First-principles data

InGaZnO4 in a low-density amorphous state at 4.75 g/cm³, Zn atom (bonded to 5 O; 2.47 Å from the defect) at interstitial H (charge -1; as a hydroxyl; nearest metals Ga at 2.5 Å, Zn at 2.5 Å, Ga at 2.9 Å, Zn at 2.9 Å and Zn at 3.2 Å) / r2SCAN (remark: such values missed their lab check; a learned potential made the glass; metals trap two of the electrons, and in HSE06 such forms are almost never as stable as charge +1; includes a lasting rearrangement of the glass) / ⁶⁷Zn quadrupolar coupling constant C_Q -17.4 MHz / asymmetry parameter η of the electric field gradient tensor 0.87